First-principles data

fcc Cu Σ5 (310)[001] symmetric tilt grain boundary with Ag segregant, occupying Cu lattice sites, 2.47 solutes per nm² / LAK + Landauer transport (remark: the same calculation in r2SCAN missed its lab check on pure metals' clean boundaries) / solute-induced increase in specific grain boundary resistance 0.018 fΩ m² / area-specific resistance 0.175 fΩ m² / 1 − T̄ (T̄ = mean electron transmission probability) 16.7 % / areal Landauer conductance 0.9508 ×10¹⁵ S/m²
Si, point defect Co_{i}, charge +1, spin 1, about Td symmetry, nucleus: Co with 10 Si at 2.42 to 2.74 Å, part of the defect and with the most spin / DD-PBE0 on HSE06 geometries (remark: transition-metal guests' couplings missed their lab check; the orbital term is left out, and may be large) / isotropic hyperfine coupling constant of ⁵⁹Co -108 MHz / b(⁵⁹Co) (defined by A∥ = a + 2b) 0.00 MHz
gas-phase ion-pair formation e⁻ + SiF3(OSiMe3) → SiF3⁻ + OSiMe3⁺ (rearranged) + e⁻ / PBE0-D3(BJ)//ωB97X-D3(BJ) (remark: not checked against measurements) / thermochemical threshold at 0 K 9.76 eV
Y3GaC (Pm-3m), r2SCAN-relaxed structure / PBEsol + Boltzmann transport with a constant mean free path (remark: the same calculation in r2SCAN missed its lab check; its Fermi surface is small, so slight doping could change this greatly) / low-field ordinary Hall constant at 295 K (positive if hole-like) -85.8 ×10⁻¹⁰ m³/C
N_O defect in a-In-Ga-O (In/Ga = 1/2), at an O site with original bond lengths of 1.90, 1.90 and 1.97 Å (Ga–O) and 2.54 Å (In–O) / DD-PBE0 (remark: a learned potential made the glass; not checked against measurements, and a related check on crystals missed; one site in one model) / O vacancy filling energy relative to ½N2 (q = 0 empty, q = -1 filled, EF at the CBM, negative if exothermic) -2.19 eV / O vacancy filling energy relative to ½N2 (q = +2 empty, q = -1 filled, EF at the CBM, negative if exothermic) -3.07 eV
decomposition of adsorbed CCHCH2CCCHCHC to adsorbed CCH2CHC and adsorbed CCHCHC on the Ir(111) surface / RPBE//rev-vdW-DF2 (remark: not checked against measurements) / energy of reaction with all species adsorbed separately 0.07 eV
Hf(NMe2)4 adsorbed on bare monoclinic ZrO2(-111), coverage 0.75 per nm², intact / HSE06-D3//r²SCAN+rVV10 (remark: not checked against measurements) / E_ads (negative for stable adsorption) -3.98 eV
solid C4H11ClSi (SMILES C[Si](C)(C)CCl), molecular crystal, space group Pna21, 4 formula units per primitive cell / rev-vdW-DF2 (remark: this method missed its lab check on differences between like compounds; this functional's sublimation energies depend on the pseudopotentials) / E_sub (no ZPE or thermal corrections) 60.9 kJ/mol / enthalpy of sublimation at 298 K 56.1 kJ/mol / negative of the intermolecular contribution to the lattice energy (−U_inter) 62.0 kJ/mol / conformational energy change from the in-crystal to the relaxed gas-phase geometry -1.1 kJ/mol
an isolated pair of neutral Ag and Ir atoms, lowest electronic state found, head-on collision, by centre-of-mass energy / scalar-relativistic PBE0 (remark: not checked against measurements) / r_min at 300 eV 0.975 Å / r_min at 1000 eV 0.740 Å / r_min at 3000 eV 0.545 Å
TaSi2 (P6_222), randomly distributed O interstitials, 3.2 for every 100 atomic sites of the perfect crystal / r²SCAN on PBEsol geometries (remark: the interstitials may not be on their most stable site) / DOS at EF 0.31 states/(eV atom)
surface decomposition of SiHF3* to SiF3* + H* on the Si termination of tetragonal-phase WSi2(112) / RPBE//rev-vdW-DF2 (remark: not checked against measurements) / energy of reaction with all species adsorbed separately -1.07 eV
gas-phase reaction AsF3 + NH3 → AsF2(NH2) + HF / r²SCAN-D4//PBE0-D3(BJ) (remark: not checked against measurements; the saddle lies below the separated products; the barrier from the reactants' complex may be much higher) / enthalpy of activation at 298 K (one step, relative to separated reactants) 43.6 kJ/mol
Al3Ir (P6_3/mmc), iridium-on-aluminum-site plus aluminum monovacancy pair / r²SCAN + transition-state theory with r²SCAN vibrations (remark: this method missed its lab check on diffusion in compounds; a lower path may exist; a lower form of the defect may exist; the crystal distorts easily, so it may depend on the cell) / log10 D_defect (cm²/s) at 300 °C, in-plane (⊥ c) -12.9
reactant complex of the gas-phase ligand exchange Si(CH3)3(N(CH3)2) + AlCl3 → SiCl(CH3)3 + Al(N(CH3)2)Cl2, singlet state / ωB97M-V//ωB97X-D3(BJ) (remark: not checked against measurements) / H(298 K) − ΣH(free reactants, 298 K) -171.9 kJ/mol
polar Pca2₁ ZrO2 containing Ba on 3.12% of cation sites together with compensating O-site vacancies on 1.56% of O sites, biaxially strained (+3%) (001) film, single Zr31BaO63 SQS, coherent polarization reversal by exchange of the polar and nonpolar spacer layers / r²SCAN+rVV10 (remark: this method missed its lab check; the path passes a structure below both polar states; real films switch at far lower fields) / intrinsic Ec from the steepest slope of the path (forward) 18.5 MV/cm / intrinsic coercive field from the maximum slope of the switching path, backward 18.3 MV/cm
amorphous mixed oxide of indium, gallium and zinc in the atomic proportions 5:1:6, In atom (bonded to 5 O at 2.03 to 2.26 Å), quenched structure 3, no defects / HSE06 on r²SCAN geometries (remark: such values missed their lab check, which had only other elements; a learned potential made the glass) / QCC C_Q for In-115 297 MHz
a Si dangling bond (backed by two Si and one O) with added H near the interface of HfO2 on Si(001), 0.5 Å into the Si from interface 1, the upper (001) face of Si against HfO2 / r2SCAN (remark: one site in one model; a lower structure may be missing; the same calculation in HSE06 missed its lab check) / energy of the passivation reaction with respect to free H2 molecules, for a Fermi level at the center of the Si bandgap (negative values exothermic) -1.29 eV
van der Waals stack of two oppositely oriented SnS2 monolayers in the AbC AcB arrangement, out-of-plane pressure of 4 GPa, stacking labeled bottom to top, anions in uppercase / optB86b-vdW (remark: not checked against measurements) / vacuum-aligned VBM (upper-side vacuum) -6.644 eV / E_CBM w.r.t. the vacuum above the top surface -5.437 eV
ZnCl⁺ + OH⁻ channel in the electron-impact ion-pair dissociation of gas-phase ZnCl(OH) / CCSD(T)//ωB97X-D3(BJ) (remark: not checked against measurements) / thermochemical threshold at 0 K 11.38 eV
oxidation by aqueous H2O2 of the Si-Si bond at a (100)-like SiH(OH)-Si edge site of the H-terminated Si10 cage model of silicon, with 3 extra water molecules treated explicitly, 1 mol L⁻¹ etchant, oxidation via a multistep mechanism / r²SCAN-D4/SMD//B3LYP-D4 (remark: this method missed its lab check) / Gibbs energy of activation at 25 °C taken as the largest increase from the reactants or any preceding minimum 62.1 kJ/mol / log10 of the Eyring rate constant per bond (s⁻¹) at 25 °C and 1 M etchant 1.9
the gas-phase dissociative electron attachment e⁻ + NiOCl → NiCl + O⁻ / PBE0-D3(BJ)//ωB97X-D3(BJ) (remark: not checked against measurements) / thermochemical threshold at 0 K 2.14 eV
splitting of an adsorbed C2H2 molecule into 2 CH adspecies on W(110) / harmonic transition-state theory on r²SCAN+rVV10//rev-vdW-DF2 (remark: the same calculation in rev-vdW-DF2 missed its lab check on barriers) / 200 °C forward rate constant, log10(k/s⁻¹) 2.2 / 300 °C forward rate constant, log10(k/s⁻¹) 4.2 / 400 °C forward rate constant, log10(k/s⁻¹) 5.5 / base-10 logarithm of the per-site reverse rate constant in s⁻¹ at 300 °C and unit coverages 0.0 / log10 of the reaction probability per incident gas molecule at 300 °C 0.0
ligand-exchange intermediate for NbI5(g) + Al(CH3)3(g) → Nb(CH3)I4(g) + Al(CH3)2I(g), singlet, both breaking and forming bonds present / PW6B95-D3(BJ)//ωB97X-D3(BJ) (remark: not checked against measurements) / H(298 K) − ΣH(free reactants, 298 K) -67.8 kJ/mol
gaseous MoH2Cl, name: chlorodihydridomolybdenum / ωB97X-D3(BJ) / mode 1 harmonic frequency (6 modes sorted low to high) 323 cm-1 / mode 2 harmonic frequency (6 modes sorted low to high) 395 cm-1 / mode 3 harmonic frequency (6 modes sorted low to high) 414 cm-1 / mode 4 harmonic frequency (6 modes sorted low to high) 584 cm-1 / mode 5 harmonic frequency (6 modes sorted low to high) 1917 cm-1 / mode 6 harmonic frequency (6 modes sorted low to high) 1948 cm-1